Calculated properties

r²SCAN run on Na₂LiS₃ (Cm, monoclinic) finished: lowest q = 0 optical phonon frequency ν_opt (minus sign if imaginary) = 61.53 cm-1, average high-frequency dielectric constant = 3.792, directionally averaged long-wavelength refractive index = 1.947
r²SCAN run on Cs₄RbCuO₂Te (P4/mmm, tetragonal), at the lattice parameters of Cs₄RbCuO₂Se finished: lowest q = 0 optical phonon frequency ν_opt (minus sign if imaginary) = 28.73 cm-1
r2SCAN+rVV10 run on MnPtNi₄ (Cmmm, orthorhombic), under uniaxial strain of -1.5% in the [100] direction finished: magnetic moment = 1.16 μB per atom
vdW-DF3-opt2 run on BaSrZnSi (R3m, rhombohedral), at the lattice parameters of BaSrZnAl finished: average DOS within approximately ±0.2 eV of the Fermi level = 0.555 states/eV per atom, average electron speed at the Fermi level = 2.448 10⁵ m/s
SevenNet-0 (machine-learned potential) run on Hf₂V₃Co (R3̄m, rhombohedral), under uniaxial strain of +2% in the [112̄0] direction finished: lowest q = 0 optical phonon frequency ν_opt (minus sign if imaginary) = 47.07 cm-1
mBEEF run on HfW₂AlN₄ (P3m1, trigonal) finished: calculated band-gap energy = 0.00 eV
HSE06 run on In₂Al₃P₅ (I4̄m2, tetragonal), at a pressure of 1 GPa finished: lowest q = 0 optical phonon frequency ν_opt (minus sign if imaginary) = 62.34 cm-1
r²SCAN run on Ni₂AuAg (Fm3̄m, cubic) finished: average DOS within approximately ±0.2 eV of the Fermi level = 1.090 states/eV per atom, average electron speed at the Fermi level = 2.509 10⁵ m/s, spin polarization near the Fermi level = -69.03 %, highest spin moment of any atom = 0.421 μB
PBEsol run on Cu₃Ni (Pmm2, orthorhombic) finished: calculated band-gap energy = 0.00 eV; vs experiment: Cu0.75Ni0.25 (alloy, Fm-3m): band gap 0 eV (metallic, no gap)
r²SCAN run on PbGaAlSe₄ (P4/nbm, tetragonal) finished: volume = 26.6 Å3/atom
r2SCAN+rVV10 run on Zn6SeSTe4 (I222) finished: volume = 23.2 Å3/atom
HSE12 run on rutile CrO2 (P42/mnm) (remark: not the ground state) finished: highest spin moment of any atom = 1.769 μB